A (010)-oriented film of InGaAlAs3 (thickness ≈ 10 Å, indexed as {100} in the underlying tetragonal cell, Sb substituted for the outermost As) was studied in PBE+D3, where its CBM depth below vacuum equals 4.08 eV.

The (11-20) surface of SrGeTeS6 in P312 (6.3 Å film) was studied in HSEsol (remark: doubtful: the cells may differ in a second way, such as a distortion that only some of them made, so their differences needn't come from the stated change), where its CBM depth below vacuum equals 4.43 eV.

The (010) facet of MgZn2O3 in Imm2, #44 (film 9.7 angstroms in thickness) was studied in HSE06@PBE, where its CBM depth below vacuum equals 4.09 eV.

Within HSE06@PBE, a nanosheet of orthorhombic Sb2Se3 (2-layer slab) is found to have a CBM depth below vacuum of 4.06 eV. Measurements on Sb2Se3 (Pnma) find an electron affinity of 4.15 eV.

A nanosheet of PbBr2 in Cmce, #64 (3-layer slab) was studied in LDA, where its CBM depth below vacuum equals 4.68 eV.

A vanadium atom occupying a hafnium lattice site in a sheet of HfSTe (in-plane strain εxx = εyy = +2%, 8.33% V) was studied in HSEsol (remark: doubtful: the k-mesh, or the interpolation on it, may be too coarse), where its CBM depth below vacuum equals 5.24 eV.

Within PBE, a nanosheet of ordered Sn0.5Si0.25Ge0.25SeS is found to have a CBM depth below vacuum of 5.64 eV.

Within B3LYP, the (11-20) facet of ordered Sc0.25In0.25Al0.5N in P3m1, #156 (film 8.3 angstroms in thickness) is found to have a CBM depth below vacuum of 2.69 eV.